Computed values

When In2O3 (Ia-3) with Re on 3.12% of the In sites (9.5×10²⁰ cm⁻³) (periodic array of neutral dopants, site beside 6 O, at the undoped r2SCAN lattice, site symmetry -3, no spin-orbit coupling) is calculated with LAK on r²SCAN geometries (remark: the same calculation in HSE06 missed its lab check), the theoretical change in the gap between the host-like VBM and CBM on doping is 0.080 eV.
We ran LAK on r²SCAN geometries on wurtzite CdS (P63mc) with In on 6.25% of the Cd sites (1.2×10²¹ cm⁻³) (periodic array of neutral dopants, at the undoped r2SCAN+rVV10 lattice, no spin-orbit coupling) (remark: the same calculation in HSE06 missed its lab check) and found that its theoretical change in the gap between the host-like VBM and CBM on doping is -0.166 eV.
We ran r2SCAN on Ge (Fd-3m) doped with 0.781 at.% substitutional Be (3.4×10²⁰ cm⁻³) (periodic charge-neutral doping, pristine r2SCAN lattice constants, SOC not included, using the L-valley conduction band edge) (remark: the same calculation in HSE06 missed its lab check; the band edge that is followed isn't the host's outermost in this method) and found that its theoretical change in the gap between the host-like VBM and CBM on doping is -0.036 eV.
We ran r2SCAN on P-doped ZnSe (F-43m, 3.4×10²⁰ cm⁻³, 1.56% of Se sites substituted) (periodic dopants in charge state q = 0, undoped lattice parameters from r2SCAN, w/o SOC) (remark: the same calculation in HSE06 missed its lab check) and found that its theoretical change in the gap between the host-like VBM and CBM on doping is -0.053 eV.
We ran LAK on r²SCAN geometries on Mg-doped AlAs (F-43m, 3.4×10²⁰ cm⁻³, 1.56% of Al sites substituted) (periodic dopants in charge state q = 0, undoped lattice parameters from r2SCAN, w/o SOC) (remark: the same calculation in HSE06 missed its lab check) and found that its theoretical change in the gap between the host-like VBM and CBM on doping is -0.036 eV.
We ran TASK on r²SCAN geometries on ZnTe (F-43m) with As on 1.56% of the Te sites (2.8×10²⁰ cm⁻³) (periodic array of neutral dopants, at the undoped r2SCAN+rVV10 lattice, no spin-orbit coupling) (remark: the same calculation in HSE06 missed its lab check) and found that its theoretical change in the gap between the host-like VBM and CBM on doping is -0.043 eV.
We ran HSE06 on r²SCAN geometries on anatase TiO2 (I41/amd) doped with Sn on 6.25% of the Ti sites (1.8×10²¹ cm⁻³) (periodic dopants in charge state q = 0, undoped lattice parameters from r2SCAN, w/o SOC) (remark: this method missed its lab check) and found that its theoretical change in the gap between the host-like VBM and CBM on doping is 0.095 eV.
We ran TASK on r²SCAN geometries on heavily doped β-Ga2O3 (C2/m) in which Bi occupies 1.67% of the Ga positions (N_Bi = 6.3×10²⁰ cm⁻³) (dopants: neutral and periodic, site neighbors: 6 O, lattice: undoped r2SCAN, SOC: off) (remark: not checked against measurements; other states lie between the host-like edges) and found that its theoretical change in the gap between the host-like VBM and CBM on doping is 0.142 eV.
We ran LAK on r²SCAN geometries on the R3m phase of InGaZnO4 with tungsten impurities occupying 6.25% of the gallium lattice sites (7.7×10²⁰ per cm³) (Ga and Zn in separate layers, periodic neutral dopants, undoped r2SCAN lattice, site symmetry 3m, no SOC) (remark: the same calculation in HSE06 missed its lab check; another form is close in energy, and other methods may prefer it) and found that its theoretical change in the gap between the host-like VBM and CBM on doping is 0.043 eV.
We ran TASK on r²SCAN geometries on Be-doped AlSb (F-43m, 5.4×10²⁰ cm⁻³, 3.12% of Al sites substituted) (neutral dopants in a periodic supercell, lattice constants fixed at the undoped r2SCAN+rVV10 values, without SOC) (remark: the same calculation in HSE06 missed its lab check) and found that its theoretical change in the gap between the host-like VBM and CBM on doping is -0.025 eV.
When selenium-doped 2H-MoTe2 (P63/mmc) at a doping level of 2.6×10²⁰ atoms/cm³ (1% Te-site substitution) (layered bulk, neutral dopants in a periodic supercell, undoped r2SCAN+rVV10 lattice parameters, without SOC) is calculated with LAK on r²SCAN+rVV10 geometries (remark: the same calculation in HSE06 missed its lab check), the theoretical change in the gap between the host-like VBM and CBM on doping is 0.001 eV.
When α-Ga2O3 (R-3c) doped with F on 2.08% of the O sites (1.3×10²¹ cm⁻³) (periodic dopants in charge state q = 0, undoped lattice parameters from r2SCAN, w/o SOC) is calculated with r2SCAN (remark: the same calculation in HSE06 missed its lab check), the theoretical change in the gap between the host-like VBM and CBM on doping is -0.062 eV.
When O-doped GaP (F-43m, 3.9×10²⁰ cm⁻³, 1.56% of P sites substituted) (periodic dopants in charge state q = 0, undoped lattice parameters from r2SCAN, w/o SOC) is calculated with TASK on r²SCAN geometries (remark: not checked against measurements), the theoretical change in the gap between the host-like VBM and CBM on doping is 0.058 eV.
We ran TASK on r²SCAN geometries on Ge-doped AlAs (F-43m, 6.25% of Al sites substituted, 1.4×10²¹ cm⁻³) (periodic dopants in charge state q = 0, undoped lattice parameters from r2SCAN, w/o SOC) (remark: not checked against measurements; other states lie between the host-like edges) and found that its theoretical change in the gap between the host-like VBM and CBM on doping is -0.022 eV.
When Hg-doped InP (F-43m, 6.1×10²⁰ cm⁻³, 3.12% of In sites substituted) (neutral dopants in a periodic supercell, lattice constants fixed at the undoped r2SCAN+rVV10 values, without SOC) is calculated with LAK on r²SCAN geometries (remark: the same calculation in HSE06 missed its lab check), the theoretical change in the gap between the host-like VBM and CBM on doping is -0.099 eV.
When Ge-doped AlSb (F-43m, 6.25% of Sb sites substituted, 1.1×10²¹ cm⁻³) (neutral dopants in a periodic supercell, lattice constants fixed at the undoped r2SCAN+rVV10 values, without SOC) is calculated with TASK on r²SCAN geometries (remark: the same calculation in HSE06 missed its lab check), the theoretical change in the gap between the host-like VBM and CBM on doping is -0.059 eV.
When B-doped GaAs (F-43m, 6.9×10²⁰ cm⁻³, 3.12% of Ga sites substituted) (periodic dopants in charge state q = 0, undoped lattice parameters from r2SCAN, w/o SOC) is calculated with TASK on r²SCAN geometries (remark: the same calculation in HSE06 missed its lab check), the theoretical change in the gap between the host-like VBM and CBM on doping is -0.156 eV.
When C-doped BP (F-43m, 3.12% of P sites substituted, 1.3×10²¹ cm⁻³) (periodic dopants in charge state q = 0, undoped lattice parameters from r2SCAN, w/o SOC) is calculated with r2SCAN (remark: the same calculation in HSE06 missed its lab check), the theoretical change in the gap between the host-like VBM and CBM on doping is -0.008 eV.
When In-site-doped In2O3 (Ia-3) with [Zr]/([Zr] + [In]) = 1.56% (4.8×10²⁰ cm⁻³) (periodic supercell, dopant charge state q = 0, site next to 6 O, undoped r2SCAN cell parameters, site point group 2, SOC not included) is calculated with TASK on r²SCAN geometries (remark: the same calculation in HSE06 missed its lab check; another form is close in energy, and other methods may prefer it), the theoretical change in the gap between the host-like VBM and CBM on doping is 0.030 eV.
When technetium-doped 2H-MoSe2 (P63/mmc) at a doping level of 6.7×10²⁰ atoms/cm³ (4.17% Mo-site substitution) (bulk, supercell with neutral dopants, fixed undoped r2SCAN+rVV10 lattice, Wyckoff site symmetry mm2, spin-orbit coupling omitted) is calculated with LAK on r²SCAN+rVV10 geometries (remark: not checked against measurements; another form is close in energy, and other methods may prefer it; other states lie between the host-like edges), the theoretical change in the gap between the host-like VBM and CBM on doping is -0.003 eV.
We ran HSE06 on r²SCAN geometries on Zn2SnO4 (P4122) doped with 1.5×10^21 cm^-3 Ti on Zn sites (6.25% substitution) (periodic supercell, dopant charge state q = 0, site next to 6 O, undoped r2SCAN cell parameters, site point group 2, SOC not included) (remark: this method missed its lab check) and found that its theoretical change in the gap between the host-like VBM and CBM on doping is -0.057 eV.